Q: What does transition-state theory on HSE06-D3(BJ)//r2SCAN+rVV10 give for the reaction Hf(NMe2)4 → Hf(NMe2)3* + NMe2* (Hf(NMe2)4 = tetrakis(dimethylamido)hafnium) at a full inhibitor layer of aniline (bound by aniline + OH* → C6H6N* + H2O; 4.6 per nm²) on OH-covered m-HfO2(-111) (terminal hydroxyls: 2.3 nm⁻², bridging hydroxyls: 2.3 nm⁻²) (cell footprint 1.31 nm², gas pressure set to 10 Pa) (remark: not checked against measurements; from a constrained structure, not a true saddle; the final products' energy is unknown; the inhibitors move aside, over an unknown barrier; with estimated vibrations)?
A: The log10(r_net / s⁻¹) per site at 150 °C, competing reactions neglected is -149.5, the log10(r_net / s⁻¹) per site at 250 °C, competing reactions neglected is -122.6 and the log10(r_net / s⁻¹) per site at 350 °C, competing reactions neglected is -104.3.

Task: estimate the RPBE//r2SCAN+rVV10 result for the reaction C2H5O* → C2H4O + H* at a full inhibitor layer of ethanol (bound by EtOH → C2H5O* + ½ H2; 6.7 per nm²) on bare TiN(100) (1.78 nm² cell) (remark: r2SCAN+rVV10 missed its lab check on layers' densities and losses; other bonds change too; the reference surface relaxed to a lower form).
Answer: heat of reaction at the DFT energy level (ΔE), to adsorbed products 1.33 eV, ΔE_rxn (separated products) 1.15 eV and E_des of the gaseous product -0.18 eV

Q: What does RPBE//r2SCAN+rVV10 give for Co(CO)3(NO) adsorbed on bare Ru(0001) surface (1.01 nm² periodic slab model) (remark: not checked against measurements)?
A: The molecular ΔE_ads (negative for binding) is -1.41 eV.

Task: estimate the transition-state theory on rev-vdW-DF2//r2SCAN+rVV10 result for the reaction [C2H3O2]* + Ru(acac)2(CO)2 → [C2H3O2]Ru(acac)2(CO)* + CO (Ru(acac)2(CO)2 = bis(acetylacetonato)dicarbonylruthenium) at a full inhibitor layer of acetic acid (bound by AcOH + OH* → C2H3O2* + H2O; 0.7 per nm²) on methyl-terminated amorphous SiO2 with residual OH (2.8 Si-CH3 and 1.4 OH per nm²), a model of SiOCH (cell footprint 1.45 nm², gas pressure set to 10 Pa) (remark: not checked against measurements; crowded by its periodic images; one patch of a glass that a learned potential made; the slab may have a lower form; with estimated vibrations).
Answer: log10 of the surface reaction rate constant relative to the adsorbed state, k in s⁻¹, T = 250 °C -16.2

Task: estimate the transition-state theory on optB88-vdW//r2SCAN+rVV10 result for the reaction Hf(OiPr)4 → C12H27HfO4* + H* (by C-H scission; Hf(OiPr)4 = tetraisopropoxohafnium) at a full inhibitor layer of butanethiol (bound by BuSH → C4H9S* + ½ H2; 6.1 per nm²), less one molecule per cell, on bare Cu(111) (1.48 nm² cell, gas at 10 Pa) (remark: not checked against measurements; a surface atom is drawn up, over an unknown barrier; an unconfirmed saddle; assumes that the H is carried off; with estimated vibrations).
Answer: log10(r_net / s⁻¹) per site at 150 °C, competing reactions neglected -9.1, log10(r_net / s⁻¹) per site at 250 °C, competing reactions neglected -8.1 and log10(r_net / s⁻¹) per site at 350 °C, competing reactions neglected -7.3

Q: What does rev-vdW-DF2//r2SCAN+rVV10 give for the reaction TaCl5 → TaCl4* + Cl* at a full inhibitor layer of aniline (bound by aniline → C6H6N* + ½ H2; 2.7 per nm²) on bare W(110) surface (1.48 nm² periodic slab model) (remark: not checked against measurements)?
A: The final-state energy with products adsorbed, relative to reactants at infinite separation is -1.10 eV.

Task: estimate the transition-state theory on HSE06-D3(BJ)//r2SCAN+rVV10 result for the reaction O-[C4H12NSi]* + Mo(NtBu)2(NMe2)2 → O-Mo(NtBu)2(NMe2)* + [C4H12NSi]NMe2 (Mo(NtBu)2(NMe2)2 = bis(tert-butylimido)bis(dimethylamido)molybdenum) at a full inhibitor layer of bis(dimethylamino)dimethylsilane (bound by SiMe2(NMe2)2 + H* → SiC4H12N* + C2H7N; 1.8 per nm²), less one molecule per cell, on OH-terminated amorphous Al2O3 (7.2 OH nm⁻²) (cell footprint 1.11 nm², gas pressure set to 10 Pa) (remark: not checked against measurements; an unconfirmed saddle; crowded by its periodic images; one patch of a glass that a learned potential made; other bonds change too; the slab has a lower form; with estimated vibrations).
Answer: log10(r_net / s⁻¹) per site at 150 °C, competing reactions neglected -12.8, log10(r_net / s⁻¹) per site at 250 °C, competing reactions neglected -11.5 and log10(r_net / s⁻¹) per site at 350 °C, competing reactions neglected -10.7